Computed values

1. monoclinic potassium lithium gallium fluoride K4LiGaF8 (C2/m, #12): PBE+D4 electron effective mass m* 0.78 m₀
2. monoclinic HfZrO4 (HZO) (P2_1/m, #11): rev-vdW-DF2 electron effective mass m* 1.45 m₀
3. MoSeTe (P-6m2): LDA electron effective mass m* 0.71 m₀
4. Zn2ZrTiO6 (R3): LDA electron effective mass m* 0.93 m₀
5. trigonal Ga3InTeSe3 (P3m1, #156), ε_biax = -1.6% in the (0001) plane: PBEsol+D3(BJ) electron effective mass m* 0.10 m₀
6. B6N5P (R3), -2.4% biaxial strain in the (0001) plane: GFN1-xTB (tight binding) (remark: doubtful) electron effective mass m* 1.00 m₀
7. hexagonal B4N3P (P-6m2, #187): r2SCAN+D3(BJ) (remark: doubtful: the gap is so narrow that the bands may be inverted) electron effective mass m* 0.04 m₀
8. InBAsSb (P3m1): r2SCAN (remark: doubtful: the gap is so narrow that the bands may be inverted) electron effective mass m* 0.08 m₀
9. MgZn3Se4 (P3m1): WC electron effective mass m* 0.11 m₀
10. BaBeS4 (P21/c): PBE (remark: doubtful) electron effective mass m* 0.63 m₀
11. tetragonal SrLaGaO4 (strontium lanthanum gallate) (I4mm, #107), +1.5% biaxial strain parallel to (110), zero out-of-plane strain: WC electron effective mass m* 0.74 m₀
12. 3C-silicon carbide, +1.5% biaxial strain parallel to (001), zero out-of-plane strain: GFN1-xTB (tight binding) electron effective mass m* 0.44 m₀; vs observed: unstrained SiC (3C, F-43m): electron mass = 0.32 m_e (conductivity)